GeCu2O4 (space group Fddd), V substituting for Cu, 1 in 8 / DFT-r2SCAN (remark: doubtful: the moment doesn't fit the electron count, so bands are partly filled on this k-mesh) / net spin magnetic moment per cell 1.485 μ_B / maximum local spin moment 1.621 μ_B
TlSe-type InGaTe2 (space group I4/mcm), Rh substituting for In, 1 in 8 / DFT-PBEsol (remark: doubtful: the moment doesn't fit the electron count, so bands are partly filled on this k-mesh) / net spin magnetic moment per cell 1.166 μ_B / maximum local spin moment 0.801 μ_B
potassium uranate (space group I4/mmm), vanadium incorporated on the U sublattice, doped with 11.1% vanadium / DFT-r2SCAN / net spin magnetic moment per cell 1 μ_B / maximum local spin moment 0.105 μ_B
GaIn4P2As3 (space group P1), neutral v_{P} defect (next to 1 Ga and 3 In), 30-atom supercell / DFT-HSE06 (remark: doubtful) / net spin magnetic moment per cell 0.000 μ_B / maximum local spin moment 0.000 μ_B
21R-SiC (space group R3m), Mg substituting for Si (site 3 of 7), 3.57% Mg / DD-RSH-CAM (remark: doubtful: the moment doesn't fit the electron count, so bands are partly filled on this k-mesh) / net spin magnetic moment per cell 1 μ_B / maximum local spin moment 0.157 μ_B
HP2-SiS2 (space group P21/c), Cr substituting for Si (site 2 of 3), 1 in 12 / DFT-PBEsol / net spin magnetic moment per cell 2 μ_B / maximum local spin moment 1.717 μ_B
K4Cu2SbBi (space group Amm2), Se_{Sb} defect, sublattice concentration 1/4 / r²SCAN+rVV10 (remark: doubtful) / net spin magnetic moment per cell 0.499 μ_B / maximum local spin moment 0.012 μ_B
ZnCu2GeTe4 (space group I-42m), Co_{Ge} defect, sublattice concentration 1/4 / PBEsol+SOC (remark: doubtful: the moment doesn't fit the electron count, so bands are partly filled on this k-mesh) / net spin magnetic moment per cell 2.111 μ_B / maximum local spin moment 1.698 μ_B / largest magnitude of the atomic orbital moment μL 0.212 μ_B
strontium tin oxide Sr6Sn2O (space group P21/c), neutral Sr_{Sn} defect, 36-atom supercell / HSEsol (remark: doubtful: a hybrid seldom loses a moment, so this one has probably kept a false state from its start) / net spin magnetic moment per cell 0.000 μ_B / maximum local spin moment 0.047 μ_B
AlIn4P4Sb (space group Cm), neutral v_{In} defect (site 2 of 4), 30-atom supercell / PBE0 (remark: doubtful) / net spin magnetic moment per cell 1 μ_B
orthorhombic BeSiN2 (space group Pna21), Ag substituting for Si, 1 in 8 / DFT-PBEsol (remark: doubtful: the cell isn't fully relaxed) / net spin magnetic moment per cell 3 μ_B / maximum local spin moment 0.536 μ_B
alpha-cesium tetraiodocadmate, neutral v_{I} defect (4-fold site), 28-atom supercell / DFT-r2SCAN / net spin magnetic moment per cell 1 μ_B / maximum local spin moment 0.312 μ_B
sodium gold cobalt oxide Na2AuCoO4 (space group Amm2), Cl_{O} defect (5-fold site), sublattice concentration 1/16 / optPBE-vdW (remark: not the ground state) / net spin magnetic moment per cell 7 μ_B / maximum local spin moment 1.504 μ_B
HfO2 (space group Pca21), Br substituting for O (3-fold site), 1 in 16 / DFT-PBEsol / net spin magnetic moment per cell 0.995 μ_B / maximum local spin moment 0.173 μ_B
CdAt3 (space group C2), neutral v_{At} defect (site 3 of 4), 32-atom supercell / DFT-PBEsol / net spin magnetic moment per cell 1 μ_B / maximum local spin moment 0.133 μ_B
barium lanthanum tantalum oxide Ba2LaTaO6 (space group R-3), Cs_{Ba} defect, doped with 12.5% cesium / DFT-PBEsol / net spin magnetic moment per cell 1 μ_B / maximum local spin moment 0.056 μ_B
MoO3-II (space group P21/m), P substituting for Mo, 25% P / mBEEF / net spin magnetic moment per cell 1 μ_B / maximum local spin moment 0.619 μ_B
rubidium cadmium indium chloride RbCdInCl6 (space group P312), neutral H_{i} defect, 27-atom supercell / mTASK / net spin magnetic moment per cell 1 μ_B / maximum local spin moment 0.435 μ_B
Mg2Si (space group Fm-3m), S substituting for Si, 1 in 16 / DFT-PBEsol (remark: doubtful) / net spin magnetic moment per cell 0.484 μ_B / maximum local spin moment 0.010 μ_B
vanadium molybdenum fluoride VMoF6 (space group R-3), neutral Va_{Mo} defect, 32-atom supercell / PBEsol+U / net spin magnetic moment per cell 14 μ_B / maximum local spin moment 2.264 μ_B
NaK3P2O6F2 (space group P-3m1), neutral v_{F} defect, 42-atom supercell / DFT-PBEsol / net spin magnetic moment per cell 1 μ_B / maximum local spin moment 0.102 μ_B
rutile tin dioxide, As_{O} defect, sublattice concentration 1/16 / DFT (LDA) (remark: doubtful: the k-mesh, or the interpolation on it, may be too coarse) / net spin magnetic moment per cell 0.926 μ_B
silver indium fluoride Ag5InF8 (space group I-4), neutral O_{i} defect, 28-atom supercell / PBEsol+D3(BJ) / net spin magnetic moment per cell 2.073 μ_B / maximum local spin moment 0.676 μ_B
strontium tantalum vanadium oxide SrTa2V2O11 (space group Cm), Zr_{V} defect (site 2 of 2), sublattice concentration 1/4 / DFT-PBEsol / net spin magnetic moment per cell 1 μ_B / maximum local spin moment 0.529 μ_B